First-principles data

1. Mg2Zn3S5 (I-4m2): TM (remark: doubtful: it includes the strain energy of another functional's geometry) formation enthalpy -1.04 eV atom⁻¹